Simulation summary

At the DFT (r2SCAN) level, the (001) facet of barium zirconium oxide (BaZr2O5) (Pnma) shows a γ_surf of 0.92 J/m^2.
According to DFT-PBEsol, the (20-1) facet of Pd-Ag-Bi compound Pd3AgBi (P2_1/m) has a γ_surf of 1.05 J/m^2.
At the r2SCAN+rVV10 level, the (105) facet of Ta-Sn compound Ta2Sn (I4/mmm) shows a γ_surf of 2.24 J/m^2.
At the DFT (r2SCAN) level, the (010) facet of rooseveltite (bismuth(III) arsenate) shows a γ_surf of 0.51 J/m^2.